We ran r2SCAN on trigonal LaPt2SrZn2 [P-3m1] and found that its V/N is 23.1 Å³/atom. We ran r2SCAN on tetragonal AlIn2MgSr [I-4m2] and found that its ρ_ab (phonon-limited, 300 K) is 12.46 μΩ·cm, its phonon-limited resistivity along the c axis at room temperature is 34.80 μΩ·cm, its λ is 0.247 and its electron mean free path (EMFP) at room temperature is 17.14 nm. When orthorhombic SnTi3 [Pmmn] is calculated with PBEsol, the λ is 0.718 and the electron mean free path (EMFP) at room temperature is 1.540 nm. When Sc2BiSb5S12 [P1] is calculated with r2SCAN, the Γ-point frequency of the computational cell's topmost phonon branch is 376.9 1/cm and the E_mix (ref. ScBi3S6 and ScSb3S6, both R-3) is 1.781 meV/atom. We ran r2SCAN on orthorhombic Ba6Ca3MgSr2 [Imm2] (under uniaxial strain of +1.5% in the [100] direction, other dimensions fixed) and found that its E_strain is 0.807 meV/atom and its uniaxial stress σ (positive in tension) is 0.330 GPa. When monoclinic PdPt3S4 [C2/m] is calculated with HSE06, the lowest q = 0 optical phonon frequency ν_opt (minus sign if imaginary) is -195.1 1/cm. When orthorhombic barium molybdate(VI) [Cmcm] is calculated with LDA, the theoretical minimum direct band gap is 3.934 eV. Experiment gives BaMoO4 (scheelite, I41/a) an optical gap of 4.5 eV (powder, ball-milled 5 h at 500 rpm, crystallite size 24 nm, UV-Vis absorption). When trigonal BaLaNi2P2 [P-3m1] is calculated with r2SCAN, the V/N is 20.6 Å³/atom.